When 1T-NiTe2 is calculated with PBE+D3(BJ), the density of states within about 0.2 eV of the Fermi level is 0.533 states/eV per atom and the mean Fermi velocity is 6.173 10⁵ m/s.